Calculated properties

* LiIn (Fd-3m): DFT (PBEsol) mass density 5.195 g cm⁻³, average distance from each atom to its closest neighbor 2.935 Å, lattice parameter a 6.778 Å, mean In-site bond distance (CN = 8) 2.935 Å; vs lab value: density 5.158 g/cm³ (single crystal, 293 K), a = 6.792 Å (Zintl phase)
* GaIn3Sb4 (Amm2), +1.2% uniaxial strain along [010]: r2SCAN meta-GGA strain energy 0.984 meV/atom, stress along the uniaxial loading direction (positive for tension) 0.788 GPa
* In5PAs4 (I-4m2): LAK formation energy -0.45 eV atom⁻¹
* Na3As-type Na3Sb, +2.4% (11-20) biaxial strain, out-of-plane dimension fixed: SevenNet-l3i5 (machine-learned potential) strain energy 4.536 meV/atom, average of the two in-plane principal stresses (tension taken as positive) 0.955 GPa
* CaCd2As2 (calcium cadmium arsenide) (P-3m1): DFT (PBEsol) (remark: without LO-TO splitting) highest-frequency Γ mode without LO–TO splitting 186 cm-1
* Pb3ZrHf2O9 (lead zirconium hafnium oxide) (P4/mmm), at a pressure of 2.5 GPa: DFT-LDA lattice parameter a 4.072 Å, c-axis length 12.22 Å, mass density 9.948 g cm⁻³, average distance from each atom to its closest neighbor 2.200 Å, smallest first-neighbour distance of zirconium 2.036 Å, longest Zr bond length in the first coordination shell 2.055 Å
* tetragonal N3Nb4: DFT (PBEsol) mean atomic volume 11.6 Å³/atom
* Ge3Si2Sn (C222), +1% biaxial strain parallel to (001): PET-OMat-S (machine-learned potential) mean atomic volume 24.6 Å³/atom
* GeHf2Se8Zr (R3m): DFT (PBEsol) calculated band-gap energy 0.00 eV
* H2NbO6Ta (R-3): DFT-LDA calculated E_g^dir 2.551 eV
* LaZrBr2 (lanthanum zirconium bromide) (R3m), +1% biaxial strain parallel to (0001): SCAN ⟨v_F⟩ 0.997 10⁵ m/s
* sulvanite-type Cu3S4Ta (P-43m): DFT-LDA calculated E_g^dir 2.289 eV